La2Ti2O7 (Cmc21) by GW (G₀W₀@r2SCAN) => theoretical E_gap 4.80 eV; vs experiment: La2Ti2O7 (monoclinic perovskite, P21): band gap = 3.8 eV
CsAgPuSe3 (Cmcm) by HSE06 hybrid DFT => theoretical E_gap 0.96 eV